Simulation summary

compound & symmetry & theory & remark & result \\
\hline
(041)-oriented Hf$_4$O surface & Cmce, no. 64 & r2SCAN & on (041), next to Hf & activation barrier E$_a$ for N$_2$(ads) dissociation calculated with the r2SCAN functional 0.25 eV; r2SCAN dissociative adsorption energy of N$_2$ (adjacent fragments) -8.03 eV; energy of the N$_2$ dissociation transition state with the r2SCAN functional -3.670 eV \\
(001)-oriented Ca$_2$ZnGa$_3$ surface & Cm, no. 8 & r2SCAN & on the second side of (001), next to Ca, Ga and Zn & activation barrier E$_a$ for N$_2$(ads) dissociation calculated with the r2SCAN functional 1.69 eV; r²SCAN barrier height E$_b$ for dissociative chemisorption of gaseous N$_2$ 1.41 eV; r2SCAN dissociative adsorption energy of N$_2$ (adjacent fragments) 0.11 eV; energy of the N$_2$ dissociation transition state with the r2SCAN functional 1.411 eV \\
(001)-oriented Mn$_4$Al$_{11}$ surface & P$\bar{1}$, no. 2 & r2SCAN & on (001), next to Al and Mn & activation barrier E$_a$ for N$_2$(ads) dissociation calculated with the r2SCAN functional 1.18 eV; r²SCAN barrier height E$_b$ for dissociative chemisorption of gaseous N$_2$ 0.77 eV; r2SCAN dissociative adsorption energy of N$_2$ (adjacent fragments) -2.65 eV; energy of the N$_2$ dissociation transition state with the r2SCAN functional 0.775 eV \\
(0001)-oriented Li$_2$Sm$_2$Zn$_{15}$ surface & R$\bar{3}$m, no. 166 & r2SCAN & on the SmZn3 side of (0001), next to Sm and Zn & activation barrier E$_a$ for N$_2$(ads) dissociation calculated with the r2SCAN functional 1.70 eV; r²SCAN barrier height E$_b$ for dissociative chemisorption of gaseous N$_2$ 1.26 eV; r2SCAN dissociative adsorption energy of N$_2$ (adjacent fragments) 0.04 eV; energy of the N$_2$ dissociation transition state with the r2SCAN functional 1.264 eV \\
(0001)-oriented alpha-Y surface & - & r2SCAN & on (0001) & activation barrier E$_a$ for N$_2$(ads) dissociation calculated with the r2SCAN functional 0.08 eV; r2SCAN dissociative adsorption energy of N$_2$ (adjacent fragments) -6.38 eV \\
(10$\bar{1}$0)-oriented SrCu$_2$Al$_3$ surface & P6/mmm, no. 191 & r2SCAN & on the SrAl side of (10−10), next to Al, Cu and Sr & activation barrier E$_a$ for N$_2$(ads) dissociation calculated with the r2SCAN functional 1.00 eV; r2SCAN dissociative adsorption energy of N$_2$ (adjacent fragments) -2.18 eV; energy of the N$_2$ dissociation transition state with the r2SCAN functional 0.733 eV \\
(010)-oriented Sr$_2$Pd$_3$ surface & Cmce, no. 64 & r2SCAN & on (010), next to Pd and Sr & activation barrier E$_a$ for N$_2$(ads) dissociation calculated with the r2SCAN functional 3.10 eV; r²SCAN barrier height E$_b$ for dissociative chemisorption of gaseous N$_2$ 2.76 eV; r2SCAN dissociative adsorption energy of N$_2$ (adjacent fragments) 2.22 eV; energy of the N$_2$ dissociation transition state with the r2SCAN functional 2.762 eV \\
(001)-oriented Ba$_{11}$In$_6$O$_3$ surface & I4/mcm, no. 140 & r2SCAN & on the Ba side of (001), next to Ba and In & activation barrier E$_a$ for N$_2$(ads) dissociation calculated with the r2SCAN functional 1.49 eV; r²SCAN barrier height E$_b$ for dissociative chemisorption of gaseous N$_2$ 0.86 eV; r2SCAN dissociative adsorption energy of N$_2$ (adjacent fragments) -1.03 eV; energy of the N$_2$ dissociation transition state with the r2SCAN functional 0.858 eV \\